Simulation summary

With DFT (r2SCAN), we obtain for the Rh-Pt-In compound Rh2PtIn (space group I4/mmm) a resistivity at 300 K of 58.7 μΩ cm. With DFT-PBEsol, we obtain for NbRuGe (space group P-6m2) a resistivity times mean free path, ρλ (mean over directions) of 10.13 10⁻¹⁶ Ω m², a resistivity times mean free path, ρλ (in the basal plane) of 14.72 10⁻¹⁶ Ω m², a resistivity times mean free path, ρλ (along c) of 6.244 10⁻¹⁶ Ω m², a Poisson's ratio (Hill average) of 0.320, a longitudinal speed of sound in a polycrystal of 6.003 km/s and a transverse speed of sound in a polycrystal of 3.091 km/s. With PBEsol+DMFT, we obtain for the Mg-Zr-Ir-Ni compound MgZrIrNi (space group F-43m) a largest lasting moment of a d shell in the paramagnet of 0.102 μB, a largest instantaneous moment of a d shell of 0.994 μB and a mass enhancement of the quasiparticles of 1.174. With PET-OMat-S (machine-learned potential), we obtain for BeHgMnSe3 (space group Imm2) (remark: not the ground state) a volume of 24.1 Å³ per atom.